Calculated properties

formula  space group  system  functional  hole effective mass (harmonic mean over directions) [m_e]
GaB4As3PSb  P1  at 12 GPa  BLYP+D3(BJ)  0.243